DFT results

We ran GGA-PBEsol on Nb$_{6}$C$_{5}$N in P$\bar{3}$1m and found that its average DOS within approximately ±0.4 eV of the Fermi level is 0.426 states/eV per atom.
We ran mBEEF on Sr$_{2}$NiPtO$_{6}$ in P$\bar{3}$m1 and found that its calculated lowest direct bandgap is 1.349 eV.
We ran r²SCAN on Pd3Fe in P63/mmc and found that its volume per atom is 14.4 A^3/atom.
We ran GGA-PBEsol on SnPtS$_{4}$ in I4$_{1}$md and found that its average DOS within approximately ±0.4 eV of the Fermi level is 0.622 states/eV per atom.